{"formula": "Sn2PbSi5", "sg": "Pm, #6", "xc": "PBE", "shortest center-to-vertex distance in the Pb coordination polyhedron [Å]": 2.660, "distance from lead to the furthest atom in its first coordination sphere [Å]": 2.887}
{"formula": "ordered PbSnSe0.5S0.5Te", "sg": "Pm, #6", "xc": "PBE", "shortest center-to-vertex distance in the Pb coordination polyhedron [Å]": 2.900, "distance from lead to the furthest atom in its first coordination sphere [Å]": 3.427}
{"formula": "Ag2PbO2", "sg": "C2/c", "xc": "PBE", "shortest center-to-vertex distance in the Pb coordination polyhedron [Å]": 2.277, "distance from lead to the furthest atom in its first coordination sphere [Å]": 2.486}
{"formula": "PbSnSSe", "sg": "Pm, #6", "xc": "rev-vdW-DF2", "shortest center-to-vertex distance in the Pb coordination polyhedron [Å]": 2.807, "distance from lead to the furthest atom in its first coordination sphere [Å]": 3.660}
{"formula": "Cs2PbSe3", "sg": "C2/m", "xc": "PBEsol", "shortest center-to-vertex distance in the Pb coordination polyhedron [Å]": 2.565, "distance from lead to the furthest atom in its first coordination sphere [Å]": 2.712}
{"formula": "ScPb2NbO6", "sg": "Amm2, #38", "case": "-1% equibiaxial strain in (001)", "xc": "PBEsol", "remark": "doubtful", "shortest center-to-vertex distance in the Pb coordination polyhedron [Å]": 2.399}
{"formula": "PbTeO3 (lead(II) tellurite)", "sg": "P21/m, #11", "xc": "r2SCAN", "shortest center-to-vertex distance in the Pb coordination polyhedron [Å]": 2.485, "distance from lead to the furthest atom in its first coordination sphere [Å]": 2.726}